DFT results

## SiC (P6₃mc), B_Si at an a-type edge threading dislocation, 4H crystal, dislocation running along [0001], b = 1/3⟨11-20⟩, plane of glide (11̄00), energetically preferred core of those found, line coverage of one defect per 10.1 Å
DFT-r2SCAN results
nearest-neighbor distance of B in bulk, q = -1: 1.76 Å
Löwdin partial charge of B in the bulk for the -1 charge state: 0.10 e

## Ta (Im3̄m), mixed 1/2⟨111⟩ dislocation (character angle 71°) with an B interstitial, 1/2⟨111⟩(110) slip system, dislocation line along ⟨111⟩, one defect every 8.5 Å along the dislocation
DFT-PBEsol results
shortest interatomic distance to B in the bulk crystal: 2.09 Å
Lowdin charge of B, bulk: -0.80 e

## AlAs (F4̄3m), B substituting for Al at the Al core of a 90° Shockley partial, Burgers vector 1/6⟨112⟩, line along ⟨110⟩, glide plane (111), core structure: glide set, with the double-period reconstruction, one defect per 16.1 Å of line
DFT-r2SCAN results
nearest-neighbor distance of B at the dislocation core, charge state 0: 2.13 Å
q_Löwdin(B) at the dislocation core, defect charge q = 0: -0.50 e
distance r from the core center, most stable site, charge state 0: 3.0 Å
excess Voronoi volume of its most stable site in the clean dislocation core, for charge state 0: 6.2 %